First-principles data

Within r2SCAN on HSE06 geometries, an O interstitial complexed with a Si monovacancy in beta-Si₃N₄ (charge -3, spin 1/2, about Cs symmetry, nucleus: N with 2 Si at 1.61 to 1.62 Å, 3.65 Å from the atom with the most spin) (remark: in a test radical the isotropic part was over 25% off the all-electron value) is found to have an isotropic ¹⁴N hfcc of 9.56 MHz and a ¹⁴N dipolar HFCC A_dip (A∥ = A_iso + 2A_dip) of 1.57 MHz.
Within r2SCAN on HSE06 geometries, a P substitutional on N in GaN (charge +1, spin 1/2, about C1 symmetry, nucleus: N with 4 Ga at 1.92 to 1.97 Å, 3.22 Å from the atom with the most spin) (remark: in a test radical the isotropic part was over 25% off the all-electron value) is found to have an isotropic ¹⁴N hfcc of 6.89 MHz and a ¹⁴N dipolar HFCC A_dip (A∥ = A_iso + 2A_dip) of 4.32 MHz.